r2SCAN run on Ga diffusion along the (101̄2)[12̄10] symmetric tilt grain boundary in hcp Ru (remark: this method missed its lab check) finished: relative energy of substitutional Ga, referenced to the most stable Ga state there = 0.00 eV, energy of substitutional Ga paired with an Ru-site vacancy, relative to the lowest-energy Ga state there = 1.26 eV, energy of the Ga interstitial/interstitialcy relative to the lowest-energy Ga configuration there = 3.73 eV